Simulation summary

Q: What does HISS give for InGaAl₃As₅ (R3m)?
A: The computed band gap Eg is 1.64 eV.